Simulation summary

r²SCAN run on YIrO4 (P2_1/c) finished: formation energy from the elements = -2.11 eV per atom
r²SCAN run on Au4PbP10 (R3m) finished: energy offset between the first and second valence bands = 0.15 eV
r²SCAN run on Sr4Zn3In (Pmm2) finished: hyperbolic spectral bandwidth Δ(ħω) = 0.00 eV, ⟨ε2^inter⟩ (800–2500 nm) = 26
r²SCAN run on SrMg2Au2Ga2 (R-3m) finished: modulus of rigidity (G) = 31.0 GPa, Young's modulus = 79.8 GPa, Poisson's ratio σ = 0.29, crystal density = 7.26 g/cm^3, hydrostatic bulk modulus = 58.2 GPa, universal anisotropy index (5G_V/GR + KV/KR − 6) = 0.63
r2SCAN+U+rVV10 run on Cs2VCl4 (I4/mmm) finished: magnetic moment per atom = 0.00 μB per atom
r²SCAN run on CoRhGe2 (Pmc2_1) finished: nearest-neighbour bond length d(Co–Ge) = 2.38 Å, nearest-neighbour bond length d(Rh–Ge) = 2.42 Å
r²SCAN run on Cs5Au3F (I4/mcm) finished: formation energy from the elements = -0.86 eV per atom
r²SCAN run on double perovskite Eu2HoTaO6 finished: Eu-site m_spin magnitude (incl. SOC, excl. Ho 4f moments) = 6.63 μ_B